First-principles data

compound  system  method  remark  energy of molecular adsorption, with negative values meaning bound [eV]
bare TiN(100)  MoO2Cl2 adsorbed on a full inhibitor layer of hexanethiol (bound by HexSH → C6H13S* + ½ H2; 5.6 per nm²), 1.78 nm² cell  optB88-vdW//r2SCAN+rVV10  not checked against measurements; its electronic state is in doubt  -0.44
methylated amorphous SiO₂ with 2.8 Si-CH₃/nm² and 1.4 OH/nm² (model of SiOCH)  tetrakis(dimethylamido)hafnium adsorbed on a full inhibitor layer of bis(dimethylamino)dimethylsilane (bound by SiMe2(NMe2)2 + H* → SiC4H12N* + C2H7N; 0.7 per nm²), in-plane cell area 1.45 nm²  optB88-vdW//r2SCAN+rVV10  not checked against measurements; one patch of a glass that a learned potential made; the slab may have a lower form  -1.13